First-principles data

| Compound | Space group | System | Functional | Remark | Result |
|---|---|---|---|---|---|
| SnSiGe2 | P-4m2, no. 115 | - | PW91 | - | electronic density of states near the Fermi level (within about 0.4 eV) 0.058 states/eV per atom; mixing energy relative to SiGe and SnGe in the F-43m structure 45.85 meV per atom |
| Al | - | substitutional In, 6.25% In doping | PBEsol | - | electronic density of states near the Fermi level (within about 0.4 eV) 0.399 states/eV per atom |
| Ru2Co3Si5 | P4/mmm, no. 123 | Ir replacing Co (14-fold site), 1 out of 12 | PBEsol | - | electronic density of states near the Fermi level (within about 0.4 eV) 0.530 states/eV per atom |
| ZrP2 | Pnma, no. 62 | neutral Zr vacancy, periodic cell with 24 atoms | PBEsol | - | electronic density of states near the Fermi level (within about 0.4 eV) 0.270 states/eV per atom |
| Ta2AsP | Imm2, no. 44 | Hf replacing Ta (next to 2 As and 4 P), 10% Hf doping | r2SCAN | - | electronic density of states near the Fermi level (within about 0.4 eV) 0.234 states/eV per atom |
| CrFeTe2 | P3m1, no. 156 | In replacing Fe (site 3 of 3), 16.7% In doping | PBE | - | electronic density of states near the Fermi level (within about 0.4 eV) 0.719 states/eV per atom; spin polarization near the Fermi level 21.54 %; total magnetization of the cell 25.22 μ_B; largest atomic spin magnetic moment 3.380 μ_B |
| Si3CGe2 | P3m1, no. 156 | neutral C vacancy, periodic cell with 24 atoms | PBEsol | - | electronic density of states near the Fermi level (within about 0.4 eV) 0.207 states/eV per atom |
| TaWMo2S8 | Pmm2, no. 25 | - | vdW-DF-cx | - | electronic density of states near the Fermi level (within about 0.4 eV) 0.217 states/eV per atom |
| Mn2P | P-62m, no. 189 | Te replacing P (site 1 of 2), 1 out of 9 | PBE | - | electronic density of states near the Fermi level (within about 0.4 eV) 0.867 states/eV per atom; spin polarization near the Fermi level 24.25 %; total magnetization of the cell 32.34 μ_B; largest atomic spin magnetic moment 2.721 μ_B |
| La3Si2 | P4/mbm | Sr substituting for La (4-fold site), 1 in 18 | PBE | - | electronic density of states near the Fermi level (within about 0.4 eV) 0.979 states/eV per atom |
| Sn2S3Te | P3m1, no. 156 | P replacing Te, 1 out of 4 | revPBE+D3(BJ) | - | electronic density of states near the Fermi level (within about 0.4 eV) 0.200 states/eV per atom |
| Zr3Ta2C5 | C2/m, no. 12 | Na replacing Zr (site 2 of 2), 1 out of 9 | PBEsol | - | electronic density of states near the Fermi level (within about 0.4 eV) 0.214 states/eV per atom |
| CoP3 | Im-3 | neutral P-on-Co antisite, 32-atom cell | PBEsol | doubtful | electronic density of states near the Fermi level (within about 0.4 eV) 0.232 states/eV per atom |
| HfTiC2 | R-3m, no. 166 | Ag replacing Ti, 1 out of 7 | PBE | - | electronic density of states near the Fermi level (within about 0.4 eV) 0.219 states/eV per atom |
| MoReS2Te2 | Imm2, no. 44 | Bi replacing Te (next to 2 Mo and 1 Re), 12.5% Bi doping | PBEsol | doubtful: the average over energy may be far from the value at the Fermi level itself, and can even change the other way | electronic density of states near the Fermi level (within about 0.4 eV) 0.346 states/eV per atom |
| WRuSi | P31m, no. 157 | - | rev-vdW-DF2 | doubtful: the average over energy may be far from the value at the Fermi level itself, and can even change the other way | electronic density of states near the Fermi level (within about 0.4 eV) 0.864 states/eV per atom |